First-principles data

DFT-PBEsol run on MgCd₄Hg₃Se₈ (P3m1) (remark: without LO-TO splitting) finished: highest phonon wavenumber at q = 0 (without LO–TO splitting) = 276 cm⁻¹
DFT-r2SCAN run on Hf2Ti3NbN6 (P-3m1) finished: theoretical bandgap = 0.0 eV
DFT-HSE06 run on Sc4TiVNi6 (C2/m), at 15 GPa finished: lowest optical phonon frequency at Γ (imaginary shown as negative) = 51.24 cm⁻¹
sX-LDA run on LiTlCl₂ (Cmcm), -3% biaxial strain in the (010) plane finished: theoretical bandgap = 3.6 eV
DFT-r2SCAN run on NaBaNb₂O₆ (P4/mmm) finished: a-axis length = 5.693 Å, lattice parameter c = 4.038 Å, D_calc = 5.609 g cm⁻³, mean NN distance = 2.180 Å
DFT-r2SCAN run on Mg₃Pd₆Ag₂Au (C2/m) finished: average bond length from Ag to its 12 closest atoms = 2.825 Å, average bond length from Au to its 12 closest atoms = 2.822 Å
DFT-HSE06 run on TaRh₅ (Cmmm) finished: electronic density of states near the Fermi level (within about 0.2 eV) = 0.491 states/eV per atom, VRH shear modulus G = 161.4 GPa, Hill-averaged Young's modulus = 407.2 GPa, isotropic Poisson ratio (VRH) = 0.261, aggregate compressional wave velocity V_P = 6.043 km/s, polycrystalline shear wave velocity = 3.435 km/s
evGW0@r2SCAN run on Ba2CdB2O6 (C2/m) finished: theoretical smallest direct gap = 5.589 eV
DFT (LDA) run on In₄Ga₂N₃As₃ (P3m1) finished: mean atomic volume = 19 A^3/atom
MVS run on L12 FePd3 (Pm-3m) (remark: doubtful) finished: average Fermi velocity = 3.780 10⁵ m/s
MACE-MPA-0 (machine-learned potential) run on SrCa₂SnO (P4/mmm) finished: mean atomic volume = 24 A^3/atom
r2SCAN+D3(BJ) run on BiAsTe₂S (P2/m), on the lattice of BiSbTe2S (remark: without LO-TO splitting) finished: highest phonon wavenumber at q = 0 (without LO–TO splitting) = 235 cm⁻¹
DFT-HSE06 run on Ca₄Pt (P2/m) (remark: without LO-TO splitting) finished: highest phonon wavenumber at q = 0 (without LO–TO splitting) = 198 cm⁻¹
DFT-r2SCAN run on HfMoGe₄ (C2/m) finished: electronic density of states near the Fermi level (within about 0.2 eV) = 0.290 states/eV per atom
optB86b-vdW run on MgMoPt₆ (P4/mmm) finished: mean atomic volume = 15 A^3/atom
DFT-PBEsol run on TaZr₄TiN₆ (P4mm) finished: lowest optical phonon frequency at Γ (imaginary shown as negative) = 82.18 cm⁻¹